First-principles data

The band of the O-H stretch of OH bonded to Zr (the 3rd highest in wavenumber of 3 such; one mode per cell) at the reacting site before the step Zr-O-H* + HfCl4 → Zr-O-HfCl3* + HCl (earlier: ZrCl4 binds at O-H and loses Cl as HCl, then H2O replaces the grafted group's Cl with OH, releasing HCl (three times)) on alpha-cristobalite SiO₂ (101) surface carrying 4.9 × 10¹⁴ single silanols/cm² (computational cell 1.6 nm² in area) was studied in PBEsol, where its mean length of the stretching bonds equals 0.973 Å.